First-principles data

gaseous Al(OH)3, name: trihydroxoaluminium by binary-encounter-Bethe (BEB) theory on G0W0 levels//ωB97X-D3(BJ) (remark: not checked against measurements) => total electron ionization cross section at 15 eV 0.731 Å², total electron ionization cross section at 20 eV 2.41 Å², total electron ionization cross section at 30 eV 5.03 Å², total electron ionization cross section at 50 eV 7.54 Å², total electron ionization cross section at 70 eV 8.34 Å², total electron ionization cross section at 100 eV 8.44 Å²